transition-state theory on rev-vdW-DF2//r²SCAN+rVV10 predicts that the reaction [C7H17NO2Si]H* + Ru(EtCp)2 → [C7H17NO2Si]Ru(EtCp)* + EtCpH (Ru(EtCp)2 = bis(ethylcyclopentadienyl)ruthenium) at a full inhibitor layer of (3-aminopropyl)triethoxysilane (bound by APTES + H* → SiC7H18NO2* + C2H6O; 1.4 per nm²) on non-crystalline SiO₂ with 4.1 surface OH groups per square nanometer (at a gas pressure of 10 Pa, in a 1.45 nm² simulation cell) (remark: not checked against measurements; an unconfirmed saddle; one patch of a glass that a learned potential made; the slab has a lower form; with estimated vibrations) has a base-10 logarithm of the unimolecular rate constant from the adsorbed state in s⁻¹ at 250 °C of -12.1. transition-state theory on HSE06-D3(BJ)//r²SCAN+rVV10 predicts that the reaction [C7H5O2]* + MoO2Cl2 → Cl* + [C7H5O2]MoO2Cl at a full inhibitor layer of benzoic acid (bound by PhCOOH + NH2* → C7H5O2* + NH3; 4.3 per nm²), less one molecule per cell, on amorphous Si₃N₄ surface with 4.3 NH₂ nm⁻² and 4.3 NH nm⁻² (at a gas pressure of 10 Pa, in a 1.16 nm² simulation cell) (remark: not checked against measurements; from a constrained structure, not a true saddle; its edge-sharing tetrahedra may be unusually reactive; one patch of a glass that a learned potential made; the slab has a lower form; the true top may be higher; with estimated vibrations) has a base-10 logarithm of the unimolecular rate constant from the adsorbed state in s⁻¹ at 400 °C of 1.7.